Simulation summary

According to WC, Rb2MnI6 (Fm-3m) has a max. atomic spin moment m$_s$ of 3.189 μB.